1. In-Ga-Zn oxide (amorphous, 3:2:1 metal atomic ratio), O atom (bonded to 1 In, 1 Ga and 1 Zn; 1.77 Å from the defect) at interstitial H (charge +1; as a hydroxyl; nearest metals Ga at 2.5 Å, In at 2.7 Å, Zn at 2.8 Å, Ga at 3.1 Å and In at 3.1 Å): r2SCAN (remark: not checked against measurements; a learned potential made the glass; includes a lasting rearrangement of the glass; without the cell's charged background, about 0.2 eV higher per unit of positive charge; with the core hole its sign may differ) initial-state ΔBE(O 1s) vs. the O mean in the defect-free film 0.40 eV, O 1s binding energy shift in the initial-state approximation, relative to the same atom without the defect 0.51 eV
2. In-Ga-Zn oxide (amorphous, 2:3:1 metal atomic ratio), O atom (bonded to 2 Ga and 1 Zn; to 2 Ga without the defect; 2.88 Å from the defect) at an O vacancy holding one H (charge -1; as H on metal; the missing O was bonded to 1 In, 2 Ga and 1 Zn; nearest metals Ga at 1.6 Å, Ga at 1.8 Å, Zn at 2.5 Å, In at 2.8 Å and Ga at 3.3 Å): r2SCAN (remark: not checked against measurements; a learned potential made the glass; metals trap two of the electrons, and in HSE06 such forms are almost never as stable as charge +1; without the cell's charged background, about 0.2 eV higher per unit of positive charge; with the core hole its sign may differ) initial-state ΔBE(O 1s) vs. the O mean in the defect-free film 0.16 eV, O 1s binding energy shift in the initial-state approximation, relative to the same atom without the defect 0.10 eV
3. In-Ga-Zn oxide (amorphous, 5:1:3 metal atomic ratio), O atom (bonded to 2 In and 1 Ga; 2.89 Å from the defect) at an O vacancy with one H 3.8 Å away (charge -1; as H on metal; the missing O was bonded to 1 Ga and 2 Zn; the metals nearest to the vacant site are In at 1.6 Å, In at 1.8 Å, Zn at 1.9 Å, Zn at 3.5 Å and In at 3.6 Å): r2SCAN (remark: not checked against measurements; a learned potential made the glass; it may ionize in a larger cell; metals trap two of the electrons, and in HSE06 such forms are almost never as stable as charge +1; without the cell's charged background, about 0.2 eV higher per unit of positive charge; with the core hole its sign may differ) initial-state ΔBE(O 1s) vs. the O mean in the defect-free film 0.10 eV, O 1s binding energy shift in the initial-state approximation, relative to the same atom without the defect -0.04 eV
4. amorphous In-Ga-Zn oxide (In:Ga:Zn = 4:2:3), O atom (bonded to 2 In and 1 Ga; 2.55 Å from the defect) at an O vacancy holding one H (charge -1; as H on metal; the missing O was bonded to 2 In and 1 Ga; nearest metals In at 1.8 Å, In at 1.8 Å, Ga at 2.1 Å, In at 3.1 Å and Ga at 3.2 Å): r2SCAN (remark: not checked against measurements; a learned potential made the glass; it may ionize in a larger cell; metals trap two of the electrons, and in HSE06 such forms are almost never as stable as charge +1; without the cell's charged background, about 0.2 eV higher per unit of positive charge; with the core hole its sign may differ) initial-state ΔBE(O 1s) vs. the O mean in the defect-free film -0.44 eV, O 1s binding energy shift in the initial-state approximation, relative to the same atom without the defect 0.06 eV
5. a-In-Zn-O (cation ratio In:Zn = 1:5), O atom (bonded to 1 In and 3 Zn; 3.80 Å from the defect) at an O vacancy (charge 0; the missing O was bonded to 2 In and 2 Zn; nearest metals In at 1.7 Å, Zn at 1.9 Å, Zn at 2.1 Å, In at 2.9 Å and Zn at 3.2 Å): r2SCAN (remark: not checked against measurements; a learned potential made the glass; it may ionize in a larger cell; with the core hole its sign may differ) initial-state ΔBE(O 1s) vs. the O mean in the defect-free film -0.08 eV, O 1s binding energy shift in the initial-state approximation, relative to the same atom without the defect -0.17 eV
6. a-In-Zn-O (cation ratio In:Zn = 2:1), O atom (bonded to 4 In; 3.25 Å from the defect) at interstitial H (charge -1; as H on metal; nearest metals In at 1.8 Å, In at 2.0 Å, Zn at 2.9 Å, Zn at 3.1 Å and In at 3.4 Å): r2SCAN (remark: not checked against measurements; a learned potential made the glass; usually not the lowest form at this charge; without the cell's charged background, about 0.2 eV higher per unit of positive charge; with the core hole its sign may differ) initial-state ΔBE(O 1s) vs. the O mean in the defect-free film 0.05 eV, O 1s binding energy shift in the initial-state approximation, relative to the same atom without the defect -0.21 eV
7. In-Ga-Zn oxide (amorphous, 4:1:1 metal atomic ratio), O atom (bonded to 3 In; 3.15 Å from the defect) at an O vacancy (charge +2; the missing O was bonded to 4 In; nearest metals In at 2.0 Å, In at 2.6 Å, In at 2.6 Å, In at 2.7 Å and In at 3.6 Å): r2SCAN (remark: not checked against measurements; a learned potential made the glass; includes a lasting rearrangement of the glass; without the cell's charged background, about 0.2 eV higher per unit of positive charge; with the core hole its sign may differ) initial-state ΔBE(O 1s) vs. the O mean in the defect-free film 0.28 eV, O 1s binding energy shift in the initial-state approximation, relative to the same atom without the defect 0.17 eV
8. a-In-Zn-O (cation ratio In:Zn = 5:1), O atom (neighbours In at 2.10 Å (which has 5 O), In at 2.13 Å (6 O), Zn at 2.14 Å (5 O), In at 2.18 Å (5 O)), defect-free quenched configuration #7: r2SCAN (remark: not checked against measurements; a learned potential made the glass) initial-state ΔBE(O 1s) vs. the O mean in the defect-free film -0.44 eV
9. amorphous In-Zn oxide (In:Zn = 1:2), O atom (bonded to 1 In and 3 Zn; 3.58 Å from the defect) at an O vacancy (charge 0; the missing O was bonded to 2 In and 2 Zn; nearest metals In at 1.7 Å, Zn at 2.1 Å, Zn at 2.4 Å, In at 2.6 Å and Zn at 3.2 Å): r2SCAN (remark: not checked against measurements; a learned potential made the glass; it may ionize in a larger cell; with the core hole its sign may differ) initial-state ΔBE(O 1s) vs. the O mean in the defect-free film 0.01 eV, O 1s binding energy shift in the initial-state approximation, relative to the same atom without the defect -0.01 eV
10. In-Ga-Zn oxide (amorphous, 5:1:6 metal atomic ratio), O atom (bonded to 4 Zn; 3.86 Å from the defect) at an O vacancy (charge 0; the missing O was bonded to 1 In, 1 Ga and 2 Zn; nearest metals Ga at 1.4 Å, Zn at 1.6 Å, Zn at 1.7 Å, In at 2.7 Å and Zn at 3.3 Å): r2SCAN (remark: not checked against measurements; a learned potential made the glass; with the core hole its sign may differ) initial-state ΔBE(O 1s) vs. the O mean in the defect-free film 0.57 eV, O 1s binding energy shift in the initial-state approximation, relative to the same atom without the defect -0.04 eV
11. a-Ga-Zn-O (cation ratio Ga:Zn = 1:2), O atom (bonded to 4 Zn; 3.38 Å from the defect) at an O vacancy (charge 0; the missing O was bonded to 4 Zn; nearest metals Zn at 1.5 Å, Zn at 1.6 Å, Zn at 1.9 Å, Zn at 2.2 Å and Zn at 3.1 Å): r2SCAN (remark: not checked against measurements; a learned potential made the glass; with the core hole its sign may differ) initial-state ΔBE(O 1s) vs. the O mean in the defect-free film -0.03 eV, O 1s binding energy shift in the initial-state approximation, relative to the same atom without the defect 0.09 eV
12. In-Ga-Zn oxide (amorphous, 1:3:6 metal atomic ratio), O atom (bonded to 2 Ga and 2 Zn; 3.00 Å from the defect) at an O vacancy holding one H (charge -1; as H on metal; the missing O was bonded to 1 In, 1 Ga and 2 Zn; nearest metals Zn at 1.9 Å, Zn at 2.0 Å, Ga at 2.0 Å, In at 2.2 Å and Zn at 2.8 Å): r2SCAN (remark: not checked against measurements; a learned potential made the glass; it may ionize in a larger cell; metals trap two of the electrons, and in HSE06 such forms are almost never as stable as charge +1; without the cell's charged background, about 0.2 eV higher per unit of positive charge; with the core hole its sign may differ) initial-state ΔBE(O 1s) vs. the O mean in the defect-free film 0.42 eV, O 1s binding energy shift in the initial-state approximation, relative to the same atom without the defect -0.06 eV
13. amorphous In-Ga oxide (In:Ga = 1:2), O atom (bonded to 2 In and 1 Ga; 3.34 Å from the defect) at an O vacancy (charge +2; the missing O was bonded to 3 Ga; nearest metals Ga at 1.9 Å, Ga at 2.2 Å, Ga at 2.6 Å, In at 2.8 Å and Ga at 3.1 Å): r2SCAN (remark: not checked against measurements; a learned potential made the glass; includes a lasting rearrangement of the glass; without the cell's charged background, about 0.2 eV higher per unit of positive charge; with the core hole its sign may differ) initial-state ΔBE(O 1s) vs. the O mean in the defect-free film -0.09 eV, O 1s binding energy shift in the initial-state approximation, relative to the same atom without the defect -0.32 eV
14. amorphous In-Ga-Zn oxide (In:Ga:Zn = 1:2:1), O atom (bonded to 2 Ga and 2 Zn; 2.97 Å from the defect) at interstitial H (charge -1; as H on metal; nearest metals Ga at 1.6 Å, Zn at 2.2 Å, Zn at 2.6 Å, Ga at 3.1 Å and Ga at 3.2 Å): r2SCAN (remark: not checked against measurements; a learned potential made the glass; usually not the lowest form at this charge; includes a lasting rearrangement of the glass; without the cell's charged background, about 0.2 eV higher per unit of positive charge; with the core hole its sign may differ) initial-state ΔBE(O 1s) vs. the O mean in the defect-free film -0.34 eV, O 1s binding energy shift in the initial-state approximation, relative to the same atom without the defect -0.67 eV
15. In-Ga-Zn oxide (amorphous, 10:1:1 metal atomic ratio), O atom (bonded to 3 In and 1 Ga; 3.21 Å from the defect) at an O vacancy (charge +2; the missing O was bonded to 2 In and 1 Ga; nearest metals Ga at 2.1 Å, In at 2.4 Å, In at 2.4 Å, Zn at 2.9 Å and In at 3.5 Å): r2SCAN (remark: not checked against measurements; a learned potential made the glass; without the cell's charged background, about 0.2 eV higher per unit of positive charge; with the core hole its sign may differ) initial-state ΔBE(O 1s) vs. the O mean in the defect-free film 0.30 eV, O 1s binding energy shift in the initial-state approximation, relative to the same atom without the defect 0.12 eV
16. a-In-Ga-O (cation ratio In:Ga = 3:1), O atom (bonded to 3 In; 2.84 Å from the defect) at an O vacancy holding one H (charge -1; as H on metal; the missing O was bonded to 3 In and 1 Ga; nearest metals In at 2.1 Å, In at 2.2 Å, Ga at 2.5 Å, In at 2.7 Å and In at 3.6 Å): r2SCAN (remark: not checked against measurements; a learned potential made the glass; it may ionize in a larger cell; metals trap two of the electrons, and in HSE06 such forms are almost never as stable as charge +1; without the cell's charged background, about 0.2 eV higher per unit of positive charge; with the core hole its sign may differ) initial-state ΔBE(O 1s) vs. the O mean in the defect-free film -0.32 eV, O 1s binding energy shift in the initial-state approximation, relative to the same atom without the defect -0.08 eV
17. a-In-Ga-O (cation ratio In:Ga = 1:5), O atom (bonded to 3 Ga; 3.62 Å from the defect) at an O vacancy holding one H (charge -1; as H on metal; the missing O was bonded to 1 In and 2 Ga; nearest metals Ga at 1.7 Å, In at 1.9 Å, Ga at 2.1 Å, Ga at 3.1 Å and Ga at 3.6 Å): r2SCAN (remark: not checked against measurements; a learned potential made the glass; metals trap two of the electrons, and in HSE06 such forms are almost never as stable as charge +1; without the cell's charged background, about 0.2 eV higher per unit of positive charge; with the core hole its sign may differ) initial-state ΔBE(O 1s) vs. the O mean in the defect-free film -0.33 eV, O 1s binding energy shift in the initial-state approximation, relative to the same atom without the defect -0.21 eV
18. a-Ga-Zn-O (cation ratio Ga:Zn = 1:1), O atom (bonded to 2 Ga and 1 Zn; 3.01 Å from the defect) at an O vacancy holding two H (charge +2; as one H on metal and a hydroxyl; the missing O was bonded to 2 Ga and 1 Zn; nearest metals Zn at 1.7 Å, Ga at 1.8 Å, Ga at 3.0 Å, Ga at 3.1 Å and Ga at 3.6 Å): r2SCAN (remark: not checked against measurements; a learned potential made the glass; includes a lasting rearrangement of the glass; without the cell's charged background, about 0.2 eV higher per unit of positive charge; with the core hole its sign may differ) initial-state ΔBE(O 1s) vs. the O mean in the defect-free film 0.18 eV, O 1s binding energy shift in the initial-state approximation, relative to the same atom without the defect 0.08 eV
19. amorphous In-Zn oxide (In:Zn = 1:1), O atom (bonded to 3 In and 1 Zn; 3.00 Å from the defect) at an O vacancy (charge 0; the missing O was bonded to 3 In; nearest metals In at 2.0 Å, In at 2.3 Å, In at 2.6 Å, Zn at 3.2 Å and Zn at 3.3 Å): r2SCAN (remark: not checked against measurements; a learned potential made the glass; it may ionize in a larger cell; with the core hole its sign may differ) initial-state ΔBE(O 1s) vs. the O mean in the defect-free film 0.39 eV, O 1s binding energy shift in the initial-state approximation, relative to the same atom without the defect 0.47 eV
20. amorphous In-Zn oxide (In:Zn = 1:3), O atom (bonded to 3 In and 1 Zn; 3.01 Å from the defect) at an O vacancy (charge 0; the missing O was bonded to 2 In and 1 Zn; nearest metals In at 2.0 Å, In at 2.1 Å, Zn at 2.6 Å, Zn at 2.8 Å and Zn at 3.4 Å): r2SCAN (remark: not checked against measurements; a learned potential made the glass; it may ionize in a larger cell; with the core hole its sign may differ) initial-state ΔBE(O 1s) vs. the O mean in the defect-free film -0.43 eV, O 1s binding energy shift in the initial-state approximation, relative to the same atom without the defect -0.06 eV
21. amorphous In-Ga oxide (In:Ga = 1:1), O atom (bonded to 1 In and 2 Ga; 3.01 Å from the defect) at an O vacancy (charge 0; the missing O was bonded to 1 In and 2 Ga; nearest metals Ga at 1.5 Å, Ga at 1.7 Å, In at 2.3 Å, In at 3.5 Å and In at 3.6 Å): r2SCAN (remark: not checked against measurements; a learned potential made the glass; with the core hole its sign may differ) initial-state ΔBE(O 1s) vs. the O mean in the defect-free film 0.06 eV, O 1s binding energy shift in the initial-state approximation, relative to the same atom without the defect -0.23 eV
22. In-Ga-Zn oxide (amorphous, 3:1:2 metal atomic ratio), O atom (bonded to 1 In and 2 Ga; to 2 In and 2 Ga without the defect; 2.60 Å from the defect) at an O vacancy (charge +2; the missing O was bonded to 1 In, 2 Ga and 1 Zn; nearest metals Zn at 2.2 Å, Ga at 2.3 Å, Ga at 2.4 Å, In at 2.5 Å and Zn at 3.4 Å): r2SCAN (remark: not checked against measurements; a learned potential made the glass; without the cell's charged background, about 0.2 eV higher per unit of positive charge; with the core hole its sign may differ) initial-state ΔBE(O 1s) vs. the O mean in the defect-free film 0.54 eV, O 1s binding energy shift in the initial-state approximation, relative to the same atom without the defect 0.15 eV
23. a-In-Ga-O (cation ratio In:Ga = 2:1), O atom (bonded to 3 In; 1.67 Å from the defect) at interstitial H (charge +1; as a hydroxyl; nearest metals In at 2.3 Å, In at 2.6 Å, In at 2.7 Å, In at 2.7 Å and Ga at 3.0 Å): r2SCAN (remark: not checked against measurements; a learned potential made the glass; without the cell's charged background, about 0.2 eV higher per unit of positive charge; with the core hole its sign may differ) initial-state ΔBE(O 1s) vs. the O mean in the defect-free film -0.24 eV, O 1s binding energy shift in the initial-state approximation, relative to the same atom without the defect 0.34 eV
24. amorphous Ga-Zn oxide (Ga:Zn = 5:1), O atom (bonded to 3 Ga; 3.26 Å from the defect) at an O vacancy (charge +2; the missing O was bonded to 2 Ga and 1 Zn; nearest metals Ga at 1.8 Å, Zn at 2.4 Å, Ga at 2.5 Å, Ga at 3.2 Å and Ga at 3.5 Å): r2SCAN (remark: not checked against measurements; a learned potential made the glass; without the cell's charged background, about 0.2 eV higher per unit of positive charge; with the core hole its sign may differ) initial-state ΔBE(O 1s) vs. the O mean in the defect-free film 0.02 eV, O 1s binding energy shift in the initial-state approximation, relative to the same atom without the defect -0.19 eV